the study of a defect in HSE06 (with r2SCAN's lattice and size correction) run on Ag2F8Zn3 (space group C2/m), Ga substituting for Zn (Ga_Zn) finished: defect's acceptor level by HSE06, above the valence-band top = 3.59 eV
DFT (r2SCAN) run on Nb3GaSi (space group Cmmm), (311) surface finished: work function = 4.25 eV
DFT (r2SCAN) run on Sc2InSe (space group P63/mmc), neutral In vacancy, In-rich finished: defect formation energy = 2.60 eV
r2SCAN+rVV10 run on AsCuIn2Te2 (space group I-4m2), neutral Te vacancy (V_Te), Te-rich finished: defect formation energy = 2.25 eV